| crystal | space group | system | method | maximum atomic displacement in the host lattice [Å] |
|---|---|---|---|---|
| face-centered cubic silver | - | neutral interstitial N atom, supercell size: 27 atoms | PBEsol | 0.125 |
| MgZn<sub>3</sub>S<sub>2</sub>Se<sub>2</sub> | P3m1, No. 156 | neutral Se self-interstitial, supercell size: 32 atoms | PBE | 0.990 |
| Sc<sub>2</sub>TaNbO<sub>8</sub> | P2, No. 3 | neutral interstitial Cu atom, supercell size: 24 atoms | PBE | 0.183 |
| GaAlAs<sub>2</sub> | P3m1, No. 156 | neutral interstitial H atom, supercell size: 36 atoms | PBEsol | 0.509 |